First-principles data

Formula	Symmetry	Theory	Remark	Highest zone-center phonon [cm⁻¹]
strontium zinc scandium oxide Sr2ZnScO5	Cmc21	r²SCAN	without LO-TO splitting	533
SrCrP2O7	P21/c	r²SCAN+U	without LO-TO splitting	1193
cubanite (CuFe2S3)	Pnma	r²SCAN	without LO-TO splitting	398
RbAuTe	Pmma	r²SCAN+rVV10	without LO-TO splitting	202